First-principles data

1. Ge (Fd3̄m), ordered alloy with B substituting for 1 of 16 Ge atoms, neutral Ge₁₅B supercell, space group F4̄3m, (111)[112̄] shear, all other stress components relaxed: r2SCAN Ge–Ge distance for the most elongated Ge–Ge neighbor pair under 35% shear strain 2.703 Å